{"formula": "gallium(III) nitride", "case": "vacancy-B pair (VGa–BGa), charge -1, spin 1, about C1 symmetry, nucleus: Ga with 4 N at 1.93 to 1.99 Å, 1.99 Å from the atom with the most spin", "xc": "DD-PBE0 on HSE06 geometries", "quadrupole coupling eQVzz/h of ⁶⁹Ga [MHz]": 17.7, "net spin on the atom (in its Voronoi cell) [electrons]": -0.006}